First-principles data

| compound | system | method | remark | elastic dipole P at charge -1, Fermi level at the valence band maximum, with P$_{ij}$ = P δ$_{ij}$ (positive for expansion of the host) [eV] |
|---|---|---|---|---|
| InP | chlorine interstitial, in the lowest form on its migration path | HSE | the same calculation in r2SCAN missed its lab check | 10.5 |